First-principles data

* cubic NaTl2Bi in Fm-3m, no. 225: r²SCAN, from the optical spectrum plasma frequency of the Drude term 1.71 eV
* tetragonal PbPdF4 in I4/mcm, no. 140: DFT (r2SCAN) incompressibility 75 GPa